Calculations on a Ga dangling bond (backed by two As and one O) near the interface of Al2O3 on cation-terminated In0.5Ga0.5As(001) (0.3 Å into the In0.5Ga0.5As from interface 2, the lower cation-terminated (001) face of In0.5Ga0.5As against Al2O3) with HSE06 (remark: one site in one model; one charge is only metastable; this method failed its lab check on Si and SiC) yield a vertical CTL from q = 0 to q = +1 with respect to the In0.5Ga0.5As VBM of 0.56 eV, a reorganisation energy released in charge state +1 after vertical charge transition from 0 of 0.61 eV and a ΔQ = (Σ m_i ΔR_i²)^½ between charge states +1 and 0 of 5.7 amu^½ Å.